First-principles data

With r2SCAN meta-GGA, we obtain for intermetallic La3MgIn2 in P4/mmm, tetragonal a V/N of 31 Å³/atom.